First-principles data

r²SCAN with independent particles and r²SCANh's gap, at 2000 nm run on Ag2HgGeTeS3 (Cm), gap: own, wavelength: 2000, thickness: 500 finished: index of refraction at λ = 2000 nm (if hν is below the direct bandgap) = 2.89, birefringence Δn at 2000 nm for a photon energy below the direct gap = 0.133
r²SCAN with independent particles and HSEsol's gap, at 2000 nm run on half-Heusler ZrPtSn, gap: own, wavelength: 2000, thickness: 500 finished: index of refraction at λ = 2000 nm (if hν is below the direct bandgap) = 3.871, birefringence Δn at 2000 nm for a photon energy below the direct gap = 0.000